r2SCAN+rVV10 run on dicobalt hexacarbonyl tert-butylacetylene adsorbed on bare GaN(10-10), coverage 0.55 per nm², intact (remark: at best metastable, as a reacted form is lower in r2SCAN+rVV10) finished: net atoms-in-molecules (Bader) charge on the adsorbate = -0.38 e, vacuum-level change caused by the adsorbate = -0.21 eV
rev-vdW-DF2 run on SiHCl2 on the Ni/Si-terminated (111) surface of NiSi at an initial Cl coverage of 6.9 atoms nm⁻², 1.16 nm² of surface per periodic cell finished: net QTAIM charge on the adsorbate = -0.15 e, ΔΦ (after minus before adsorption) = -0.01 eV, maximum harmonic vibrational wavenumber of the adsorbate = 1432 cm⁻¹